* Ag12Au3In in P4/mmm: DFT (r2SCAN) shortest Ag–Au distance 2.89 angstrom, Ag–Ag nearest-neighbor distance 2.90 angstrom, shortest Ag–In distance 2.92 angstrom
* monoclinic C10H10Cl2Cr2N2O6 in P21/c, no. 14: r²SCAN+rVV10 shifted to the HSE06 gap principal refractive index at 589 nm (51° from a) 1.83, b-axis refractive index at 589 nm 2.05, RI at 589 nm (31° from the c axis) 2.05
* Ba2(OH)2ICl in P3m1: hybrid DFT (HSE06) calculated minimum vertical gap between the valence and conduction bands 4.70 eV, calculated energy gap including spin-orbit interaction 4.35 eV, calculated min. direct gap (incl. SOC) 4.35 eV
* monoclinic La3Ga2Al4 in C2/m, no. 12: DFT (r2SCAN) formation energy from the elements -0.63 eV/atom